First-principles data

compound & system & theory & remark & reaction barrier referenced to the separately adsorbed reactants [eV] \\
\hline
the reaction Ru(C6H6)(chd)* + O* → Ru(C6H6)* + cyclo[CH(O)CH2CH2CHCHCH]* on Ru(0001) precovered with 7.5 O per nm² & 1.59 nm² cell, chd: 1,3-cyclohexadiene & optB88-vdW//rev-vdW-DF2 & the same calculation in rev-vdW-DF2 missed its lab check on clean surfaces' barriers; only an estimate, as no saddle converged & 4.37 \\
CCHCHCHC* + O* → CCHCHCC* + OH* on Rh(211) & - & optB88-vdW//rev-vdW-DF2 & the same calculation in rev-vdW-DF2 missed its lab check & 1.65 \\
Ir(CH$_2$CHCH$_2$)(CO)$_3$* + O* → Ir(CH$_2$CHCH$_2$)(CO)$_2$* + CO$_2$* on Ir(211) & - & optB88-vdW//rev-vdW-DF2 & the same calculation in rev-vdW-DF2 missed its lab check; a lower path, on which other bonds change too, may exist; the barrier may be far too high, as the path may not begin at the reactant's lowest pose; only an estimate, as no saddle converged & 1.72 \\
SiH$_4$* + Cl* → SiH$_3$* + HCl* on the Si-terminated (10$\bar{1}$1) surface of hexagonal MoSi$_2$ & - & rev-vdW-DF2 & this method missed its lab check & 1.73 \\
the reaction CH3C(CH2)N* + O* → CH3C(CH)N* + OH* on Mo(321) & - & r²SCAN+rVV10//rev-vdW-DF2 & the same calculation in rev-vdW-DF2 missed its lab check & 1.26 \\
WCl$_5$* + BH$_2$* → WCl$_4$* + BH$_2$Cl* on W(110) & - & r²SCAN+rVV10//rev-vdW-DF2 & the same calculation in rev-vdW-DF2 missed its lab check; only an estimate, as no saddle converged & 0.27 \\
reaction of adsorbed Mo(NH$_2$)Cl with adsorbed H to produce adsorbed Mo(NH$_2$) and HCl on the Mo/N-terminated (001) surface of β-Mo$_2$N & - & RPBE//rev-vdW-DF2 & the program warned about an electronic state; the saddle is only one stage's, and another may be higher; DFT didn't follow the whole path & 2.92 \\
elementary step Al(CH$_3$)$_3$* + Ti(CH$_3$)Cl$_3$* → Al(CH$_3$)$_3$Cl* + Ti(CH$_3$)Cl$_2$* on the Al-terminated (110) surface of γ-TiAl & - & r²SCAN+rVV10//rev-vdW-DF2 & the same calculation in rev-vdW-DF2 missed its lab check; close to its periodic image, so may depend on the cell's size; only an estimate, as no saddle converged; the slab's lower magnetic state isn't used; further bonds break past the saddle & 1.35 \\